weberite Na2NiCrF7, (010) face, outermost layer half a plane of NaNiF, subsurface 2 F, from the bulk band edges; r2SCAN+U; E_vac − E_CBM: 2.9 eV
Zn2SnSiAs4 in I-42m, (101) face, outermost layer As, subsurface Zn, from the bulk band edges; hybrid DFT (HSE06); E_vac − E_CBM: 4.3 eV
Cd5ZnO6 in C2/m, (11-1) surface, ending in O over 2 Cd, from the bulk band edges; DFT (r2SCAN); E_vac − E_CBM: 5.1 eV
SrRhTeO6 in P-31c, (0001) face, outermost layer half a plane of Sr, subsurface 3 O, from the bulk band edges; DFT (r2SCAN); E_vac − E_CBM: 3.2 eV
scheelite lutetium orthovanadate, (101) face, outermost layer Lu, subsurface O, from the bulk band edges; DFT (r2SCAN); E_vac − E_CBM: 3.4 eV
C14H16N2O8Zn in P-1, (010) face, outermost layer half a plane of H, subsurface O and CH, from the bulk band edges; hybrid DFT (HSE06); E_vac − E_CBM: 4.7 eV
In2MoO6 in P4_2/mnm, (110) face, outermost layer O, subsurface 2 O, from the bulk band edges; hybrid DFT (HSE06); E_vac − E_CBM: 6.0 eV
CaZr(AsO4)2 in I-4m2, (100) face, outermost layer O, subsurface O and CaZrAs2O4, from the bulk band edges; DFT (r2SCAN); E_vac − E_CBM: 3.7 eV
Sm3InS6 in Pnnm, (110) face, outermost layer InS2 (out of In2S2), subsurface S, from the bulk band edges; DFT (r2SCAN) (remark: 4f levels left out); E_vac − E_CBM: 5.0 eV
MgGa2SiN4 in I-42m, (110) face, outermost layer N, subsurface 2 Ga, from the bulk band edges; DFT (r2SCAN); E_vac − E_CBM: 3.2 eV
vacancy-ordered double perovskite cesium tin(IV) iodide, (111) face, outermost layer CsI3, subsurface Sn, from the bulk band edges; hybrid DFT (HSE06); E_vac − E_CBM: 5.4 eV
Ni3Sn(PO4)4 in Pm, (001) face, outermost layer O, subsurface P, O, 2 O, Ni, Ni, 2 O, O, P, O, O, P, O, 2 O and Sn, from the bulk band edges; hybrid DFT (HSE06) (remark: The electron affinity lies outside the usual range, so it may be wrong); E_vac − E_CBM: 7.6 eV
anticotunnite lithium oxide, (101) face, outermost layer Li2O, subsurface Li, from the bulk band edges; DFT (r2SCAN) (remark: The electron affinity lies outside the usual range, so it may be wrong); E_vac − E_CBM: -3.9 eV
Ba2Cu2CoO2S2 in I4/mmm, (101) face, outermost layer half a plane of Ba, subsurface O, from the bulk band edges; DFT (r2SCAN); E_vac − E_CBM: 1.1 eV
Y2ZnSe4 spinel, (100) face, outermost layer half a plane of Zn, subsurface Y2Se4, from the bulk band edges; r2SCAN+rVV10; E_vac − E_CBM: 5.2 eV
Ba2V2Te2O11 in P21/m, (001) surface, ending in O over V, 2 O, O, BaO and 2 Te, from the bulk band edges; DFT (r2SCAN); E_vac − E_CBM: 4.7 eV
LiCa2C3H in P4/mbm, (110) face, outermost layer Li2H2, subsurface Ca, from the bulk band edges; hybrid DFT (HSE06); E_vac − E_CBM: 0.4 eV
Sr2Ti6O13 in C2/m, (001) surface, ending in O over Ti (out of SrTi) and O, from the bulk band edges; r2SCAN+U; E_vac − E_CBM: 2.4 eV
orthorhombic Sr2Ge in Pnma, (101) surface, ending in Sr over Ge, from the bulk band edges; DFT (r2SCAN); E_vac − E_CBM: 2.0 eV
NaGe2VO6 in C2/c, (110) surface, ending in O over VO, from the bulk band edges; hybrid DFT (HSE06); E_vac − E_CBM: 3.4 eV
SrCaLaBiO6 in Pc, (010) face, outermost layer O, subsurface O and LaO, from the bulk band edges; hybrid DFT (HSE06); E_vac − E_CBM: 3.1 eV
calcium ferrite-type strontium indate, (100) face, outermost layer Sr, subsurface O, from the bulk band edges; DFT (r2SCAN); E_vac − E_CBM: 2.1 eV
NH4V(NH3)O(PO4) in P2_1, (100) face, outermost layer H, subsurface H and H, from the bulk band edges; r2SCAN+U+rVV10; E_vac − E_CBM: 2.0 eV
Ag3NbSe2S2 in Cmm2, (111) face, outermost layer Ag (out of Ag2Se), subsurface S, from the bulk band edges; hybrid DFT (HSE06); E_vac − E_CBM: 2.8 eV